First-principles data

CoAg2CuSn2 (Immm); r²SCAN (remark: not the ground state); magnetization M: 0.20 μB per atom
Mg4SSe2Te (R3m); GGA-PBEsol; formation enthalpy: -1.14 eV atom⁻¹